We ran HISS on the N_2O≡Si• dangling bond with added Br, near the Si$_{4}$O$_{5}$N$_{2}$/Si(001) interface (1.9 Å deep in a-Si$_{4}$O$_{5}$N$_{2}$, measured from interface 1) (remark: one site in one model; the site was built around H, so may be tight; a lower structure may be missing; not checked against measurements) and found that its E$_{bind}$ of Br (isolated-atom reference, positive = stable against loss of the atom), same charge 0 with and without the atom is 3.61 eV, its binding energy E$_{b}$ with respect to a free Br atom (E$_{F}$ at the Si VBM, E$_{b}$ > 0 if bound) is 2.32 eV, its bromine binding energy referenced to the free atom for a Fermi level in the middle of the silicon band gap (positive when bound) is 3.02 eV and its E$_{bind}$ (isolated Br atom reference, E$_{F}$ = E$_{CBM}$(Si), > 0 if bound) is 3.61 eV.